Simulation summary

| Formula | Case | Method | Remark | Result |
|---|---|---|---|---|
| (101)-oriented alpha-cristobalite SiO2 with 4.9 Q3 Si-OH surface sites per nm² | band of the O-H stretch of OH bonded to Hf and Si (one mode per cell) at the reacting site after the step Hf-O-H* + SiH(NMe2)3 → Hf-O-SiH(NMe2)2* + HNMe2 (earlier: HfCl4 binds at O-H and loses Cl as HCl, then H2O replaces the grafted group's Cl with OH, releasing HCl (three times)), 1.6 nm² cell | r2SCAN+rVV10 | the product may have lower forms | mean internuclear distance r of the bonds taking part in the stretch 0.969 Å; longitudinal interatomic force constant (Cartesian IFC) of the bond 46.2 eV/Å² |
| OH-terminated amorphous InGaZnO4 (6.9 OH nm⁻²) | band of the Ga-O stretch of O bonded to Al, Ga and In (mixed with the symmetric In-O stretch of O bonded to Al, Ga and In; one mode per cell) at the reacting site after the step O-H* + O-AlMe2* → (O)2AlMe* + CH4 (earlier: AlMe3 monomer binds at O-H and loses Me as CH4), 1.2 nm² cell | DFT (PBEsol) | one small patch, and a learned potential made the glass; another conformer than in r2SCAN+rVV10; the product may have lower forms | mean internuclear distance r of the bonds taking part in the stretch 1.899 Å |
| otherwise H-passivated (110) surface of Si | band of the Si-H stretch of SiH bonded to three Si (2 modes per cell) at the reacting site before the step Br* + H* → HBr(g) (at two bonded surface atoms (Ge-Br and Ge-H)), 1.3 nm² cell | rev-vdW-DF2 | - | mean internuclear distance r of the bonds taking part in the stretch 1.502 Å |
| β-Si3N4(0001) with 6.0 NH2 and 6.0 NH per nm² | band of the symmetric C-H stretch of CH2 bonded to two C (mixed with the C-H stretch of CH2 bonded to two C; one mode per cell) at the reacting site after the step Ru(chd)(CO)3 → Ru(chd)(CO)2* + CO (chd = 1,3-cyclohexadiene), 1.5 nm² cell | DFT (PBEsol) | the product may have lower forms | mean internuclear distance r of the bonds taking part in the stretch 1.110 Å |
| OH-terminated amorphous HfO2 (6.7 OH nm⁻²) | band of the O-H stretch of hydrogen-bonded OH bonded to two Hf (the higher in wavenumber of 2 such; one mode per cell) at the reacting site after the step O-H* + O-HfCl3* → (O)2HfCl2* + HCl (earlier: HfCl4 binds at O-H and loses Cl as HCl), 1.2 nm² cell | r2SCAN+rVV10 | one small patch, and a learned potential made the glass; the product may have lower forms | mean internuclear distance r of the bonds taking part in the stretch 0.970 Å; longitudinal interatomic force constant (Cartesian IFC) of the bond 45.5 eV/Å²; length of the H···O hydrogen bond 2.18 Å |
| Ru(0001) + 1/4 ML O (hcp hollows, 2×2) | band of the Zn-C stretch of CH2 bonded to C and Zn (one mode per cell) at the reacting site after the step ZnEt2 → ZnEt* + Et*, 1.0 nm² cell | rev-vdW-DF2 | the product may have lower forms | mean internuclear distance r of the bonds taking part in the stretch 1.965 Å |
| Mo(110), with half a layer of O in threefold hollows (2×1) | band of the C-H stretch of CH3 bonded to N (the lower in wavenumber of 2 such; one mode per cell) at the reacting site after the step SiMe3(NMe2) → SiMe3* + NMe2*, 1.1 nm² cell | DFT (PBEsol) | the product may have lower forms | mean internuclear distance r of the bonds taking part in the stretch 1.127 Å |